First-principles data

Task: estimate the TASK result for an O vacancy near the interface of monoclinic HfO₂(001) on amorphous SiO₂ (d = 0.6 Å from interface 2 into a-SiO₂, first shell 1 Hf / 1 Si) (remark: one site in one model; not converged with the cell's size; the same calculation in HSE06 missed its lab check).
Answer: trap level Et(+2/0) above EV of monoclinic HfO₂ 3.21 eV